Computed values

- cyclo[C(CH2CH3)(SiCl)CHCHCHCH]* → EtCp* + SiCl* on Co/Si-terminated CoSi2(110): RPBE//rev-vdW-DF2 transition-state energy relative to the adsorbed reactant 0.77 eV
- reaction Ru(cymene)(chd)* → Ru(cyclo[C(CH(CH2)(CH3))CHCHC(CH3)CHCH])(chd)* + H* on Ru(10-15) precovered with 5.9 O per nm², 1.69 nm² cell, chd: 1,3-cyclohexadiene, cymene: p-cymene: RPBE//rev-vdW-DF2 (remark: the layer rearranges into a higher form than its reference, and a lower one may exist; an adsorbate's ring lies on the surface, and has nearly left its metal; an adsorbed state may be short-lived; it may split as it lands; the search may have missed a lower arrangement of the layer; the reactant is unbound in this method, so this means little) transition-state energy relative to the adsorbed reactant 0.77 eV
- Rh(CH2CHCH2)(CO)2* dissociation into Rh(CO)2* and CH2CHCH2* on H-precovered Rh(111) (9.9 H/nm²), surface cell area 1.01 nm²: rev-vdW-DF2 (remark: this method missed its lab check on clean surfaces' barriers; the barrier may be too high, as the path starts above the reactants' lowest state) transition-state energy relative to the adsorbed reactant 1.61 eV, transition-state level on the energy profile, with the gas-phase reactant as zero -1.42 eV, transition-state energy relative to that on the clean surface, both referenced to the gas phase 1.31 eV